DFT results

When gallium-site silver (Ag_Ga) in rock-salt GaN (space group Fm-3m) (site fraction 1/16) is calculated with PBEsol+SOC (remark: doubtful: the moment doesn't fit the electron count, so bands are partly filled on this k-mesh), the net spin moment of the cell is 1.362 μB, the largest spin moment on one atom is 0.317 μB and the largest orbital moment on one atom, in size is 0.038 μB. When bismuth-site tin (Sn_Bi) in triclinic CoBiAsO5 (space group P-1) (site fraction 1/4) is calculated with r2SCAN, the net spin moment of the cell is 13 μB and the largest spin moment on one atom is 2.732 μB. When silicon-site germanium (Ge_Si) in trigonal Sr3Fe3Si2NbO14 (space group P321) (site fraction 1/6) is calculated with BLYP (remark: not the ground state), the net spin moment of the cell is 45 μB and the largest spin moment on one atom is 3.911 μB. We ran r2SCAN on cobalt-site arsenic (As_Co) (6-fold site) in cubic Ti4Co7Ge6 (space group Im-3m) (site fraction 1/14) (remark: doubtful) and found that its net spin moment of the cell is 18.33 μB. We ran PBEsol on φ-Mn3Al10 and found that its net spin moment of the cell is 3.829 μB and its largest spin moment on one atom is 0.751 μB. When oxygen-site nitrogen (N_O) (5-fold site) in trigonal Rb2Sb2Al2O7 (space group P-3m1) (site fraction 1/14) is calculated with PBEsol, the net spin moment of the cell is 1 μB and the largest spin moment on one atom is 0.511 μB. We ran r2SCAN+D3(BJ)-ATM on neutral indium on the phosphorus site (In_P) (site 2 of 5) in trigonal In5AlP5Sb (space group P3m1) (48 atoms per supercell) (remark: doubtful) and found that its net spin moment of the cell is 0.222 μB and its largest spin moment on one atom is 0.044 μB. We ran WC on tellurium-site iodine (I_Te) in triclinic Ag2ZnSnS3Te (space group P1) (site fraction 1/5) (remark: doubtful) and found that its net spin moment of the cell is 0.245 μB and its largest spin moment on one atom is 0.062 μB. We ran TASK on lutetium-site barium (Ba_Lu) in rhombohedral LiLuC2O6 (space group R-3) (site fraction 1/4) and found that its net spin moment of the cell is 0.997 μB and its largest spin moment on one atom is 0.057 μB. When gallium-site mercury (Hg_Ga) (site 2 of 2) in triclinic MnGa2S2Se2 (space group P1) (site fraction 1/10) is calculated with r2SCAN+rVV10, the net spin moment of the cell is 24 μB and the largest spin moment on one atom is 4.361 μB. When strontium-site lanthanum (La_Sr) in hexagonal LiSrP (space group P-6m2) (site fraction 1/8) is calculated with PBEsol+D3(BJ), the net spin moment of the cell is 0.926 μB and the largest spin moment on one atom is 0.085 μB. When a neutral N vacancy (site 1 of 4) in GaAl5N4P2 (space group P3m1) (36-atom cell) is calculated with r2SCAN0 (remark: doubtful), the net spin moment of the cell is 0.333 μB and the largest spin moment on one atom is 0.028 μB.